r2SCAN meta-GGA gives TaNiPtZn [#216] a permittivity at 633 nm (ε1) of 12 and a permittivity at 633 nm (ε2) of 23.

r2SCAN meta-GGA gives La2Ni3Zn [#69] a permittivity at 633 nm (ε1) of -2.7 and a permittivity at 633 nm (ε2) of 24.

r2SCAN+rVV10 gives Ca2PdGa [#160] a permittivity at 633 nm (ε1) of -7.9 and a permittivity at 633 nm (ε2) of 5.7.

r2SCAN meta-GGA gives Pt2Cu9Au [#123] a permittivity at 633 nm (ε1) of -13 and a permittivity at 633 nm (ε2) of 17.

r2SCAN meta-GGA predicts that CaZn3Ge2 [C2/m] has a permittivity at 633 nm (ε1) of 11 and a permittivity at 633 nm (ε2) of 29.

r2SCAN meta-GGA gives TiW2Ir9 [#123] a permittivity at 633 nm (ε1) of 18 and a permittivity at 633 nm (ε2) of 49.

r2SCAN meta-GGA gives Ca2Pt4AgSi3 [#115] a permittivity at 633 nm (ε1) of -7.6 and a permittivity at 633 nm (ε2) of 13.

r2SCAN meta-GGA gives B33 HfNi [#63] a permittivity at 633 nm (ε1) of -0.93 and a permittivity at 633 nm (ε2) of 19.